First-principles data

Calculations on Pu5Os3 (I4/mcm) with DFT-r2SCAN yield an imaginary part of the interband dielectric function at 3 eV of 22 and an imaginary part of the interband dielectric function at 5 eV of 11.
Calculations on Sn<sub>4</sub>Ag<sub>3</sub>CuLa<sub>2</sub> (P-4m2) with DFT-r2SCAN yield an imaginary part of the interband dielectric function at 0.5 eV of 48, an imaginary part of the interband dielectric function at 0.75 eV of 27, an imaginary part of the interband dielectric function at 1 eV of 20, an imaginary part of the interband dielectric function at 1.25 eV of 19, an imaginary part of the interband dielectric function at 1.5 eV of 21 and an imaginary part of the interband dielectric function at 2 eV of 19.
With DFT-r2SCAN, we obtain for Zn<sub>2</sub>CuZr (F-43m) an imaginary part of the interband dielectric function at 0.5 eV of 0.20, an imaginary part of the interband dielectric function at 0.75 eV of 2.9, an imaginary part of the interband dielectric function at 1 eV of 8.2, an imaginary part of the interband dielectric function at 1.25 eV of 14, an imaginary part of the interband dielectric function at 1.5 eV of 19 and an imaginary part of the interband dielectric function at 2 eV of 18.
With DFT-r2SCAN, we obtain for Ga<sub>3</sub>AgCa<sub>2</sub> (Fmmm) an imaginary part of the interband dielectric function at 0.5 eV of 42, an imaginary part of the interband dielectric function at 0.75 eV of 31, an imaginary part of the interband dielectric function at 1 eV of 21, an imaginary part of the interband dielectric function at 1.25 eV of 18, an imaginary part of the interband dielectric function at 1.5 eV of 19 and an imaginary part of the interband dielectric function at 2 eV of 17.
Calculations on Ag<sub>4</sub>Sb<sub>3</sub>Se<sub>8</sub> (R-3m) with r²SCAN+rVV10 yield an imaginary part of the interband dielectric function at 0.5 eV of 19, an imaginary part of the interband dielectric function at 0.75 eV of 4.7, an imaginary part of the interband dielectric function at 1 eV of 2.2, an imaginary part of the interband dielectric function at 1.25 eV of 3.1, an imaginary part of the interband dielectric function at 1.5 eV of 5.5 and an imaginary part of the interband dielectric function at 2 eV of 7.2.
Calculations on VAgSb (P4/nmm) with DFT-r2SCAN yield an imaginary part of the interband dielectric function at 3 eV of 16 and an imaginary part of the interband dielectric function at 5 eV of 8.3.
Calculations on InAgPdSc (F-43m) with DFT-r2SCAN yield an imaginary part of the interband dielectric function at 3 eV of 11 and an imaginary part of the interband dielectric function at 5 eV of 10.
With DFT-r2SCAN, we obtain for Zn<sub>4</sub>Ca<sub>3</sub>Sr<sub>3</sub> (Amm2) an imaginary part of the interband dielectric function at 3 eV of 1.3 and an imaginary part of the interband dielectric function at 5 eV of 2.7.
Calculations on PaSi2 (P6/mmm) with DFT-r2SCAN yield an imaginary part of the interband dielectric function at 3 eV of 18 and an imaginary part of the interband dielectric function at 5 eV of 13.
With DFT-r2SCAN, we obtain for CaPd2Zn9 (I41/amd) an imaginary part of the interband dielectric function at 0.5 eV of 172, an imaginary part of the interband dielectric function at 0.75 eV of 81, an imaginary part of the interband dielectric function at 1 eV of 41, an imaginary part of the interband dielectric function at 1.25 eV of 28, an imaginary part of the interband dielectric function at 1.5 eV of 23 and an imaginary part of the interband dielectric function at 2 eV of 17.
With r²SCAN+rVV10, we obtain for La<sub>2</sub>GeBi (Cmcm) an imaginary part of the interband dielectric function at 3 eV of 13 and an imaginary part of the interband dielectric function at 5 eV of 9.7.
With DFT-r2SCAN, we obtain for Al<sub>3</sub>Ga<sub>2</sub>Mg<sub>2</sub> (C2/m) an imaginary part of the interband dielectric function at 3 eV of 15 and an imaginary part of the interband dielectric function at 5 eV of 2.5.
With r²SCAN+rVV10, we obtain for Sr3La2Pt4Zn2 (P-3m1) an imaginary part of the interband dielectric function at 3 eV of 5.2 and an imaginary part of the interband dielectric function at 5 eV of 6.3.
Calculations on Ga<sub>3</sub>Pd<sub>4</sub>Ba<sub>2</sub>Ge (P-4m2) with DFT-r2SCAN yield an imaginary part of the interband dielectric function at 3 eV of 5.6 and an imaginary part of the interband dielectric function at 5 eV of 6.1.
With DFT-r2SCAN, we obtain for Sr2LaAg3 (Cmmm) an imaginary part of the interband dielectric function at 3 eV of 6.2 and an imaginary part of the interband dielectric function at 5 eV of 4.5.
Calculations on La3Pd3Ge8 (C2/m) with DFT-r2SCAN yield an imaginary part of the interband dielectric function at 3 eV of 14 and an imaginary part of the interband dielectric function at 5 eV of 8.8.
With DFT-r2SCAN, we obtain for ZnRh<sub>5</sub>W<sub>4</sub> (P4/mmm) an imaginary part of the interband dielectric function at 0.5 eV of 38, an imaginary part of the interband dielectric function at 0.75 eV of 27, an imaginary part of the interband dielectric function at 1 eV of 26, an imaginary part of the interband dielectric function at 1.25 eV of 31, an imaginary part of the interband dielectric function at 1.5 eV of 35 and an imaginary part of the interband dielectric function at 2 eV of 36.
With DFT-r2SCAN, we obtain for ZnNi<sub>4</sub>Sc<sub>3</sub> (R-3m) an imaginary part of the interband dielectric function at 0.5 eV of 77, an imaginary part of the interband dielectric function at 0.75 eV of 28, an imaginary part of the interband dielectric function at 1 eV of 14, an imaginary part of the interband dielectric function at 1.25 eV of 12, an imaginary part of the interband dielectric function at 1.5 eV of 9.6 and an imaginary part of the interband dielectric function at 2 eV of 9.9.
With DFT-r2SCAN, we obtain for Y2ScZrP4 (P2/m) an imaginary part of the interband dielectric function at 3 eV of 11 and an imaginary part of the interband dielectric function at 5 eV of 9.4.
Calculations on Re<sub>7</sub>U<sub>4</sub>Si<sub>6</sub> (Im-3m) with DFT-r2SCAN yield an imaginary part of the interband dielectric function at 0.5 eV of 25, an imaginary part of the interband dielectric function at 0.75 eV of 36, an imaginary part of the interband dielectric function at 1 eV of 36, an imaginary part of the interband dielectric function at 1.25 eV of 39, an imaginary part of the interband dielectric function at 1.5 eV of 40 and an imaginary part of the interband dielectric function at 2 eV of 32.
With DFT-r2SCAN, we obtain for Pd<sub>4</sub>Y<sub>3</sub>Ca (P4/mmm) an imaginary part of the interband dielectric function at 3 eV of 5.6 and an imaginary part of the interband dielectric function at 5 eV of 8.9.
Calculations on In<sub>5</sub>Rh<sub>2</sub>Hf<sub>4</sub> (P2/m) with DFT-r2SCAN yield an imaginary part of the interband dielectric function at 0.5 eV of 62, an imaginary part of the interband dielectric function at 0.75 eV of 46, an imaginary part of the interband dielectric function at 1 eV of 40, an imaginary part of the interband dielectric function at 1.25 eV of 32, an imaginary part of the interband dielectric function at 1.5 eV of 29 and an imaginary part of the interband dielectric function at 2 eV of 22.
With DFT-r2SCAN, we obtain for AgHf4N3 (R-3m) an imaginary part of the interband dielectric function at 3 eV of 5.2 and an imaginary part of the interband dielectric function at 5 eV of 4.7.
Calculations on AgNTe2 (Cmmm) with r²SCAN+rVV10 yield an imaginary part of the interband dielectric function at 3 eV of 2.1 and an imaginary part of the interband dielectric function at 5 eV of 3.9.
Calculations on Pt<sub>4</sub>MgY<sub>2</sub>Si<sub>3</sub> (P-4m2) with DFT-r2SCAN yield an imaginary part of the interband dielectric function at 0.5 eV of 77, an imaginary part of the interband dielectric function at 0.75 eV of 39, an imaginary part of the interband dielectric function at 1 eV of 29, an imaginary part of the interband dielectric function at 1.25 eV of 21, an imaginary part of the interband dielectric function at 1.5 eV of 13 and an imaginary part of the interband dielectric function at 2 eV of 9.6.
Calculations on PtBa<sub>2</sub>Si<sub>3</sub> (Fmmm) with DFT-r2SCAN yield an imaginary part of the interband dielectric function at 0.5 eV of 43, an imaginary part of the interband dielectric function at 0.75 eV of 36, an imaginary part of the interband dielectric function at 1 eV of 21, an imaginary part of the interband dielectric function at 1.25 eV of 17, an imaginary part of the interband dielectric function at 1.5 eV of 11 and an imaginary part of the interband dielectric function at 2 eV of 6.2.
Calculations on RhTiSi<sub>2</sub> (Pnma) with DFT-r2SCAN yield an imaginary part of the interband dielectric function at 0.5 eV of 39, an imaginary part of the interband dielectric function at 0.75 eV of 28, an imaginary part of the interband dielectric function at 1 eV of 19, an imaginary part of the interband dielectric function at 1.25 eV of 17, an imaginary part of the interband dielectric function at 1.5 eV of 17 and an imaginary part of the interband dielectric function at 2 eV of 30.
With DFT-r2SCAN, we obtain for Zr4SnC2P (P-6m2) an imaginary part of the interband dielectric function at 3 eV of 12 and an imaginary part of the interband dielectric function at 5 eV of 9.2.
Calculations on SrCa3Mg3 (Cmmm) with DFT-r2SCAN yield an imaginary part of the interband dielectric function at 0.5 eV of 68, an imaginary part of the interband dielectric function at 0.75 eV of 30, an imaginary part of the interband dielectric function at 1 eV of 20, an imaginary part of the interband dielectric function at 1.25 eV of 12, an imaginary part of the interband dielectric function at 1.5 eV of 9.2 and an imaginary part of the interband dielectric function at 2 eV of 5.4.
With DFT-r2SCAN, we obtain for Ga<sub>2</sub>Ni<sub>7</sub>Sc<sub>3</sub> (R-3m) an imaginary part of the interband dielectric function at 3 eV of 12 and an imaginary part of the interband dielectric function at 5 eV of 6.7.
Calculations on Ga<sub>3</sub>Pd<sub>2</sub>Ca<sub>3</sub>Ge (P-62m) with DFT-r2SCAN yield an imaginary part of the interband dielectric function at 0.5 eV of 82, an imaginary part of the interband dielectric function at 0.75 eV of 50, an imaginary part of the interband dielectric function at 1 eV of 29, an imaginary part of the interband dielectric function at 1.25 eV of 26, an imaginary part of the interband dielectric function at 1.5 eV of 24 and an imaginary part of the interband dielectric function at 2 eV of 17.
With DFT-r2SCAN, we obtain for SnGa<sub>2</sub>Ba<sub>3</sub>Si (Imm2) an imaginary part of the interband dielectric function at 3 eV of 13 and an imaginary part of the interband dielectric function at 5 eV of 6.2.